Within AM05, B substituting for C in Ti6C2O (P42/mnm) (12.5% B) is found to have a mean density of states in a window of roughly ±0.4 eV centred on E<sub>F</sub> of 0.606 states/eV per atom.